Simulation summary

When the (101) surface plane of platinum digermanide (PtGe2) [Pnnm, #58] is calculated with BEEF-vdW, on RPBE's structures, the CO adsorption energy (BEEF-vdW) is -0.87 eV.
When the (131) TiPd5 surface [Cmmm, #65] (slab: large) is calculated with BEEF-vdW, on RPBE's structures, the CO adsorption energy (BEEF-vdW) is -1.52 eV.
When the (110) Heusler ScNi2Ga surface is calculated with BEEF-vdW, on RPBE's structures, the CO adsorption energy (BEEF-vdW) is -1.68 eV.
When the (410) Pt2Ge3 surface [Pnma, #62] is calculated with BEEF-vdW, on RPBE's structures, the CO adsorption energy (BEEF-vdW) is -0.88 eV.
When the (010) Ti5Si4 surface [Pnma, #62] is calculated with BEEF-vdW, on RPBE's structures, the CO adsorption energy (BEEF-vdW) is -1.54 eV.
We ran BEEF-vdW, on RPBE's structures on the (10-10) surface of NbAu2 [P6/mmm] (slab: large) and found that its CO adsorption energy (BEEF-vdW) is -2.01 eV.
When the (100) B1 tantalum monocarbide surface (slab: large) is calculated with BEEF-vdW, on RPBE's structures, the CO adsorption energy (BEEF-vdW) is -0.73 eV.
When the (110) Zr2N surface [P42/mnm, #136] is calculated with BEEF-vdW, on RPBE's structures, the CO adsorption energy (BEEF-vdW) is -2.26 eV.
When the (010) surface of Zr3AlC [Cmcm] is calculated with BEEF-vdW, on RPBE's structures, the CO adsorption energy (BEEF-vdW) is -3.14 eV.
We ran BEEF-vdW, on RPBE's structures on the (0001) surface of Sr2Rh3Zn [R-3m] and found that its CO adsorption energy (BEEF-vdW) is -3.25 eV.
When the (001) W4B3 surface [C2/m, #12] is calculated with BEEF-vdW, on RPBE's structures, the CO adsorption energy (BEEF-vdW) is -1.93 eV.
When the (0001) Pt2Ag3 surface [R-3m, #166] is calculated with BEEF-vdW, on RPBE's structures, the CO adsorption energy (BEEF-vdW) is -0.04 eV.
When the (100) cubic perovskite BaNbO3 surface is calculated with BEEF-vdW, on RPBE's structures, the CO adsorption energy (BEEF-vdW) is -1.11 eV.
When the (110) surface of W5Si3 [I4/mcm] is calculated with BEEF-vdW, on RPBE's structures, the CO adsorption energy (BEEF-vdW) is -1.84 eV.
We ran BEEF-vdW, on RPBE's structures on the (110) RhCuAl2 surface [Fm-3m, #225] and found that its CO adsorption energy (BEEF-vdW) is -0.94 eV.
When the (101) Ta2OsB2 surface [P4/mnc, #128] is calculated with BEEF-vdW, on RPBE's structures, the CO adsorption energy (BEEF-vdW) is -1.66 eV.